B2GP-PLYP-D3(BJ)//ωB97X-D3(BJ) gives gaseous GeCl2(NMe3) (name: dichloro(trimethylamine)germanium) (remark: not checked against measurements) a vertical ionization energy of 8.77 eV, an adiabatic ionization energy of 8.13 eV, an adiabatic electron affinity (the anion is in loosely held pieces) of 0.39 eV and an anion vertical detachment energy (the anion is in loosely held pieces) of 1.78 eV.

optB88-vdW//rev-vdW-DF2 gives CH3CH2CH2C* dissociation to CH2CH2CH2C* + H* at the (111) surface of iridium (remark: the same calculation in rev-vdW-DF2 missed its lab check) an activation barrier from the adsorbed reactant of 0.77 eV.

r²SCAN+rVV10 predicts that Lu/Nb co-doped tetragonal HfO2 (P42/nmc) with 3.12% Lu and 3.12% Nb on the cation sites (stress-free, one quasi-random Hf30LuNbO64 cell) (remark: not checked against measurements) has a Hill bulk modulus of 202 GPa and a Hill shear modulus of 64 GPa.

r2SCAN gives a Zn atom (neighbours O at 1.92, 1.93, 1.94 and 2.28 Å; nearest metal Ga at 2.72 Å; 2.33 Å from the defect) at an O vacancy (charge +1; the missing O was bonded to 1 Ga and 2 Zn; nearest metals Ga at 1.7 Å, Zn at 2.0 Å, Zn at 2.3 Å, Ga at 3.2 Å and Ga at 3.5 Å) in amorphous Ga-Zn oxide (Ga:Zn = 1:2) (remark: a learned potential made the glass; this form is never the stable one in HSE06) a net s spin on the atom (in its PAW sphere) of -0.001 electrons, a net p spin on the atom (in its PAW sphere) of 0.001 electrons and a net d spin on the atom (in its PAW sphere) of 0.008 electrons.

r²SCAN ΔSCF on r²SCAN+rVV10 geometries gives a C atom (in C4H9O; bonded to 3 H and C) of reacted butanal (turned into C4H9O (with H from the slab, on Si)) on H/Si(100)-(2×1) (1 ML, one H per dimer atom) (coverage 0.85 per nm²) (remark: other products may be lower) a core-level C 1s binding energy (from the vacuum level of the adsorbate-free surface, calibrated to one measured line) of 289.47 eV.

r²SCAN+rVV10 predicts that Si:HfO2, monoclinic P21/c, with Si on 3.12% of cation sites and uncompensated V_O on 3.12% of O sites (stress-free, one quasi-random Hf31SiO62 cell) (remark: not checked against measurements) has a Hill bulk modulus of 197 GPa and a Hill shear modulus of 96 GPa.

PBE0-D3(BJ)//ωB97X-D3(BJ) predicts that the dissociative attachment process e + MnO2F → O + MnOF⁻ in the gas phase (remark: not checked against measurements; a ground state's spin is unsure) has a thermochemical threshold energy at 0 K of 1.09 eV.

HSE06 gives monoclinic (P21/c) HfO2 with La on 6.25% of the cation sites and Nb on 6.25% of the cation sites (stress-free, one quasi-random Hf28La2Nb2O64 cell) a mean static permittivity (at fixed strain) of 19.3, a lowest principal static permittivity (at fixed strain) of 15.7, a middle principal static permittivity (at fixed strain) of 20.0 and a highest principal static permittivity (at fixed strain) of 22.3.